DFT results

We ran r2SCAN on r2SCAN+rVV10 geometries on a Ta atom (in C6H19N3OTa; bonded to 3 N and O, and to 2 O of the surface) of the adsorbed product of the step O-Ta(NMe2)4* + H2O → O-Ta(NMe2)3(OH)* + HNMe2 (earlier: Ta(NMe2)5 binds at O-H and loses NMe2 as HNMe2) on hydroxylated hexagonal La2O3(0001), with 10.0 OH per nm² (coverage 0.83 per nm²) (remark: one of several forms of this termination; the surface is metastable, as it has a lower form; the product may have lower forms; a little less sure, as it converged slowly) and found that its Ta Bader charge (core-hole state, incl. hole charge) is 2.54 e and its adsorbate Bader electron gain in the core-hole state (overstates charge transfer) is 0.39.